{"compound": "AgTi₄", "space_group": "I4/mmm", "system": "+4.5% [100]/[001] shear strain", "method": "r2SCAN+rVV10", "D(E) averaged from about 0.2 eV below to about 0.2 eV above E_F [states/eV per atom]": 1.184, "strain energy E_s [meV/atom]": 7.770, "τ [GPa]": 3.352}
{"compound": "silver gallium diselenide (AgGaSe₂)", "space_group": "P3m1", "method": "rev-vdW-DF2", "D(E) averaged from about 0.2 eV below to about 0.2 eV above E_F [states/eV per atom]": 0.266, "mean Fermi speed [10⁵ m/s]": 2.203}
{"compound": "TaMoSe₃Te", "space_group": "P3m1", "method": "rVV10", "D(E) averaged from about 0.2 eV below to about 0.2 eV above E_F [states/eV per atom]": 0.518, "arithmetic mean of the Voigt and Reuss shear moduli [GPa]": 24.98, "VRH-averaged elastic modulus E [GPa]": 63.49, "elastic constant C11 [GPa]": 139.1, "elastic constant C12 [GPa]": 40.35, "elastic constant C13 [GPa]": 14.21}
{"compound": "Ta4Nb4MnFe", "space_group": "Cmmm", "system": "+2.4% uniaxial strain along [010], other dimensions held", "method": "HSE06", "D(E) averaged from about 0.2 eV below to about 0.2 eV above E_F [states/eV per atom]": 0.561, "axial stress under uniaxial loading (tensile positive) [GPa]": 6.327}
{"compound": "RuIr", "space_group": "P3m1", "method": "HSE06", "D(E) averaged from about 0.2 eV below to about 0.2 eV above E_F [states/eV per atom]": 0.708}
{"compound": "Sr₃Ga₂SnPb", "space_group": "Imm2", "method": "PBEsol", "D(E) averaged from about 0.2 eV below to about 0.2 eV above E_F [states/eV per atom]": 0.315, "arithmetic mean of the Voigt and Reuss shear moduli [GPa]": 25.57, "VRH-averaged elastic modulus E [GPa]": 62.59, "VRH Poisson's ratio": 0.224, "polycrystalline longitudinal elastic wave velocity v_l [km s⁻¹]": 3.559, "shear sound speed (polycrystalline) [km s⁻¹]": 2.123}
{"compound": "Mg₂PtAg", "space_group": "Fm-3m", "method": "SCAN", "D(E) averaged from about 0.2 eV below to about 0.2 eV above E_F [states/eV per atom]": 0.297, "mean Fermi speed [10⁵ m/s]": 10.77}
{"compound": "iridium monoboride (IrB)", "space_group": "P6₃/mmc", "method": "PBEsol", "D(E) averaged from about 0.2 eV below to about 0.2 eV above E_F [states/eV per atom]": 0.146, "arithmetic mean of the Voigt and Reuss shear moduli [GPa]": 143.6, "VRH-averaged elastic modulus E [GPa]": 378.1, "elastic constant C11 [GPa]": 574.5, "elastic constant C12 [GPa]": 250.8, "elastic constant C13 [GPa]": 282.1}
{"compound": "Y₄SbP₂Se", "space_group": "P2/m", "system": "with the lattice vectors of Y₄AsP₂Se", "method": "r2SCAN+D3(BJ)", "D(E) averaged from about 0.2 eV below to about 0.2 eV above E_F [states/eV per atom]": 0.223}
{"compound": "MgYRh₄", "space_group": "F-43m", "method": "WC", "D(E) averaged from about 0.2 eV below to about 0.2 eV above E_F [states/eV per atom]": 0.822}
{"compound": "D03 Cu₃Al", "system": "+2% [001] uniaxial strain, lateral dimensions fixed", "method": "HSE06", "D(E) averaged from about 0.2 eV below to about 0.2 eV above E_F [states/eV per atom]": 0.224, "mean Fermi speed [10⁵ m/s]": 14.32, "strain energy E_s [meV/atom]": 1.791, "axial stress under uniaxial loading (tensile positive) [GPa]": 2.628}
{"compound": "kotulskite (palladium monotelluride)", "space_group": "P6₃/mmc", "system": "+1% biaxial strain in (0001), no Poisson relaxation", "method": "TPSS", "D(E) averaged from about 0.2 eV below to about 0.2 eV above E_F [states/eV per atom]": 0.529, "mean Fermi speed [10⁵ m/s]": 5.709, "strain energy E_s [meV/atom]": 3.041, "average in-plane stress (tensile positive) [GPa]": 2.273}
{"compound": "Ta₆NiPt₃", "space_group": "Amm2", "system": "+1.5% isotropic strain within the (100) plane", "method": "r2SCAN", "D(E) averaged from about 0.2 eV below to about 0.2 eV above E_F [states/eV per atom]": 0.758, "strain energy E_s [meV/atom]": 8.475, "average in-plane stress (tensile positive) [GPa]": 5.277}
{"compound": "VZrCN", "space_group": "P4/nmm", "system": "on the lattice of VTiCN", "method": "AM05", "D(E) averaged from about 0.2 eV below to about 0.2 eV above E_F [states/eV per atom]": 0.461}
{"compound": "HfCrN", "space_group": "P4/nmm", "method": "PBEsol", "D(E) averaged from about 0.2 eV below to about 0.2 eV above E_F [states/eV per atom]": 0.529}
{"compound": "Cr3Ge", "space_group": "Pm-3n", "system": "-4.5% biaxial strain in the (111) plane", "method": "HSE06", "D(E) averaged from about 0.2 eV below to about 0.2 eV above E_F [states/eV per atom]": 0.531, "strain energy E_s [meV/atom]": 79.69, "average in-plane stress (tensile positive) [GPa]": -26.30}
{"compound": "Sc₂Ir₃Zn", "space_group": "P-3m1", "method": "HSE06", "D(E) averaged from about 0.2 eV below to about 0.2 eV above E_F [states/eV per atom]": 0.279, "arithmetic mean of the Voigt and Reuss shear moduli [GPa]": 86.74, "VRH-averaged elastic modulus E [GPa]": 226.0, "elastic constant C11 [GPa]": 315.1, "elastic constant C12 [GPa]": 131.8, "elastic constant C13 [GPa]": 127.0}
{"compound": "Na4In2PSb", "space_group": "Amm2", "method": "optB88-vdW", "D(E) averaged from about 0.2 eV below to about 0.2 eV above E_F [states/eV per atom]": 0.490}
{"compound": "Sc3GaP4", "space_group": "Pm", "method": "PBEsol", "D(E) averaged from about 0.2 eV below to about 0.2 eV above E_F [states/eV per atom]": 0.097}
{"compound": "PtCoO₂", "space_group": "R-3m", "method": "r2SCAN+SOC", "remark": "doubtful: the average over energy may be far from the value at the Fermi level itself, and can even change the other way", "D(E) averaged from about 0.2 eV below to about 0.2 eV above E_F [states/eV per atom]": 0.107}
{"compound": "TaNb₂Si₂", "space_group": "P4/mbm", "method": "HISS", "D(E) averaged from about 0.2 eV below to about 0.2 eV above E_F [states/eV per atom]": 0.426}
{"compound": "D019 Zr₃Al", "method": "r2SCAN+rVV10", "D(E) averaged from about 0.2 eV below to about 0.2 eV above E_F [states/eV per atom]": 0.805}
{"compound": "V₂WTa₂", "space_group": "R-3m", "system": "with the lattice vectors of V₂WMo₂", "method": "SCAN", "D(E) averaged from about 0.2 eV below to about 0.2 eV above E_F [states/eV per atom]": 1.155}
{"compound": "hexagonal tantalum diboride", "system": "-3% [11-20] uniaxial strain", "method": "MS2", "D(E) averaged from about 0.2 eV below to about 0.2 eV above E_F [states/eV per atom]": 0.334, "mean Fermi speed [10⁵ m/s]": 8.833}